Computed values

Calculations on a Zn atom (neighbours O at 1.88, 1.96 and 1.97 Å; H at 1.68 Å; nearest metal Zn at 2.88 Å; 1.68 Å from the defect) at an O vacancy holding two H (charge 0; as two H on metals; the missing O was bonded to 3 In; nearest metals In at 2.0 Å, In at 2.2 Å, In at 2.5 Å, Zn at 2.6 Å and In at 3.6 Å) in amorphous In-Ga-Zn-O (In:Ga:Zn = 3:1:1) with LAK ΔSCF on r²SCAN geometries (remark: not checked against measurements; a learned potential made the glass) yield an E_B(Zn 2p) − ⟨E_B(Zn 2p, defect-free film)⟩ of -0.26 eV.